Simulation summary

crystal; case; theory; remark; band center of the majority-spin Zr d impurity band in the conduction band relative to E_VBM [eV]; bottom of the Zr d level in the majority-spin channel of the conduction band, relative to the valence band maximum [eV]; top of the spin-majority Zr d-derived band in the CB, measured from the VBM [eV]; majority-channel occupation of the conduction-band Zr d level [%]; Zr character of the majority spin Zr d-derived conduction-band level [%]
GaAs (F-43m) at a substitutional Zr doping level of 3.4×10²⁰ cm⁻³ (Ga-site dopant fraction x = 1.56%); periodic dopants in the neutral charge state, lattice vectors of the r2SCAN-relaxed undoped host, spin-orbit effects omitted; LAK on r2SCAN geometries; not checked against measurements; 2.27; 2.08; 2.40; 0.0; 32